ωB97M-V/SMD//B3LYP-D4 with no outer waters run on aqueous species Bi(NO3)(OH)(H2O)5⁺, distorted pentagonal bipyramidal, singlet, ligand bound by 1 O; ligand, in any protonation state: nitrate finished: HOMO energy = -10.197 eV, LUMO energy (may be a diffuse state) = 0.510 eV, continuum solvation energy = -447.6 kJ/mol, dipole moment (about the center of mass) = 17.84 D
ωB97M-V/SMD//B3LYP-D4 with no outer waters run on [MoO(C6H4O2)(C6H5O2)2] in water, distorted octahedral, singlet, ligand bound by 4 phenolic O and 1 phenolic OH, protonated at coordinated phenolic O and phenolic O; ligand, in any protonation state: catecholate finished: HOMO energy = -8.245 eV, LUMO energy (may be a diffuse state) = -1.537 eV, continuum solvation energy = -69.4 kJ/mol, dipole moment = 10.29 D
ωB97M-V/SMD//B3LYP-D4 with no outer waters run on [TaO(C6H4O2)(OH)3]2- in aqueous media, octahedral, singlet, ligand bound by 2 phenolic O; ligand, in any protonation state: catecholate finished: HOMO energy = -7.307 eV, LUMO energy (may be a diffuse state) = 0.963 eV, continuum solvation energy = -822.4 kJ/mol, dipole moment (about the center of mass) = 10.21 D
ωB97M-V/SMD//B3LYP-D4 with no outer waters run on [Hg(NO3)2(H2O)4] in water, distorted octahedral, singlet, ligand bound by 2 O; ligand, in any protonation state: nitrate finished: HOMO energy = -10.256 eV, LUMO energy (may be a diffuse state) = -0.225 eV, continuum solvation energy = -189.7 kJ/mol, dipole moment = 17.62 D
ωB97M-V/SMD//B3LYP-D4 with no outer waters run on aqueous [Cu(C2H8N2)3]²⁺ ion, octahedral, doublet, ligand bound by 6 amine N; ligand, in any protonation state: ethylenediamine finished: HOMO energy = -8.735 eV, LUMO energy (may be a diffuse state) = 0.226 eV, continuum solvation energy = -733.7 kJ/mol, dipole moment (about the center of mass) = 0.37 D
ωB97M-V/SMD//B3LYP-D4 with no outer waters run on aqueous [Ga(C5H10NO2S)(H2O)4]²⁺, octahedral, singlet, ligand bound by 1 amine N and 1 carboxyl O; ligand, in any protonation state: L-methioninate finished: HOMO energy = -9.182 eV, LUMO energy (may be a diffuse state) = 0.261 eV, continuum solvation energy = -1002.3 kJ/mol, dipole moment (about the center of mass) = 26.16 D
ωB97M-V/SMD//B3LYP-D4 with no outer waters run on [Te(PO4)(OH)5]2- in aqueous media, octahedral, singlet, ligand bound by 1 phosphoryl O; ligand, in any protonation state: phosphate finished: HOMO energy = -9.342 eV, LUMO energy (may be a diffuse state) = -0.184 eV, continuum solvation energy = -901.3 kJ/mol, dipole moment (about the center of mass) = 21.80 D
ωB97M-V/SMD//B3LYP-D4 with no outer waters run on aqueous [Sn(C3H3O4)(H2O)3]⁺, distorted seesaw, singlet, ligand bound by 1 carboxyl O, protonated at carboxyl O; ligand, in any protonation state: malonate finished: HOMO energy = -10.080 eV, LUMO energy (may be a diffuse state) = 0.491 eV, continuum solvation energy = -313.7 kJ/mol, dipole moment (about the center of mass) = 10.04 D
ωB97M-V/SMD//B3LYP-D4 with no outer waters run on [WO(C7H4O3)(OH)2(H2O)] in water, distorted octahedral, singlet, ligand bound by 1 carboxyl O and 1 phenolic O; ligand, in any protonation state: salicylate finished: HOMO energy = -8.890 eV, LUMO energy (may be a diffuse state) = -0.205 eV, continuum solvation energy = -150.5 kJ/mol, dipole moment = 13.85 D
ωB97M-V/SMD//B3LYP-D4 with no outer waters run on aqueous [Hf(C2H3O2)2(H2O)4]²⁺ ion, dodecahedral, singlet, ligand bound by 4 carboxyl O; ligand, in any protonation state: acetate finished: HOMO energy = -11.531 eV, LUMO energy (may be a diffuse state) = 0.446 eV, continuum solvation energy = -873.0 kJ/mol, dipole moment (about the center of mass) = 10.42 D
ωB97M-V/SMD//B3LYP-D4 with no outer waters run on [B(H3SiO4)2(OH)] in water, trigonal planar, singlet, ligand bound by 2 O, protonated at O ×6; ligand, in any protonation state: silicate finished: HOMO energy = -11.553 eV, LUMO energy (may be a diffuse state) = 0.445 eV, continuum solvation energy = -113.3 kJ/mol, dipole moment = 5.63 D
ωB97M-V/SMD//B3LYP-D4 with no outer waters run on [Ge(C6H4O2)2(OH)2]2- in aqueous media, octahedral, singlet, ligand bound by 4 phenolic O; ligand, in any protonation state: catecholate finished: HOMO energy = -7.393 eV, LUMO energy (may be a diffuse state) = 0.960 eV, continuum solvation energy = -747.8 kJ/mol, dipole moment (about the center of mass) = 8.26 D
ωB97M-V/SMD//B3LYP-D4 with no outer waters run on aqueous [Ru(NH3)3(H2O)4]⁴⁺, capped trigonal prismatic, singlet finished: HOMO energy = -12.043 eV, LUMO energy (may be a diffuse state) = -1.982 eV, continuum solvation energy = -3305.2 kJ/mol, dipole moment (about the center of mass) = 1.14 D
ωB97M-V/SMD//B3LYP-D4 with no outer waters run on [WO(C6H4O2)(OH)(H2O)2] in water, distorted octahedral, doublet, ligand bound by 2 phenolic O; ligand, in any protonation state: catecholate finished: HOMO energy = -7.932 eV, LUMO energy (may be a diffuse state) = 0.423 eV, continuum solvation energy = -167.8 kJ/mol, dipole moment = 13.00 D
ωB97M-V/SMD//B3LYP-D4 with no outer waters run on aqueous [Zr(C3H4O3)(H2O)6]²⁺ ion, square antiprismatic, singlet, ligand bound by 1 alcohol O and 1 carboxyl O; ligand, in any protonation state: L-lactate finished: HOMO energy = -10.052 eV, LUMO energy (may be a diffuse state) = 0.348 eV, continuum solvation energy = -1034.4 kJ/mol, dipole moment (about the center of mass) = 25.22 D
ωB97M-V/SMD//B3LYP-D4 with no outer waters run on aqueous [VO(C2H5O7P2)(OH)(H2O)2]²⁻, distorted octahedral, doublet, ligand bound by 2 phosphoryl O, protonated at alcohol O and phosphoryl O; ligand, in any protonation state: 1-hydroxyethane-1,1-diphosphonate finished: HOMO energy = -9.146 eV, LUMO energy (may be a diffuse state) = 0.747 eV, continuum solvation energy = -818.7 kJ/mol, dipole moment (about the center of mass) = 10.24 D
ωB97M-V/SMD//B3LYP-D4 with no outer waters run on aqueous [Mn(C2H7NO)2(H2O)2]²⁺ ion, distorted octahedral, sextet, ligand bound by 2 alcohol OH and 2 amine N, protonated at coordinated alcohol O ×2; ligand, in any protonation state: ethanolamine finished: HOMO energy = -8.884 eV, LUMO energy (may be a diffuse state) = 0.515 eV, continuum solvation energy = -787.6 kJ/mol, dipole moment (about the center of mass) = 4.93 D
ωB97M-V/SMD//B3LYP-D4 with no outer waters run on [Fe(C6H6O7)(H2O)3] in water, octahedral, quintet, ligand bound by 1 alcohol OH and 2 carboxyl O, protonated at carboxyl O and coordinated alcohol O; ligand, in any protonation state: citrate finished: HOMO energy = -8.492 eV, LUMO energy (may be a diffuse state) = 0.509 eV, continuum solvation energy = -321.5 kJ/mol, dipole moment = 30.60 D
ωB97M-V/SMD//B3LYP-D4 with no outer waters run on aqueous [Bi(H3SiO4)(OH)(H2O)5]⁺, distorted pentagonal bipyramidal, singlet, ligand bound by 1 O, protonated at O ×3; ligand, in any protonation state: silicate finished: HOMO energy = -10.262 eV, LUMO energy (may be a diffuse state) = 0.514 eV, continuum solvation energy = -386.5 kJ/mol, dipole moment (about the center of mass) = 12.46 D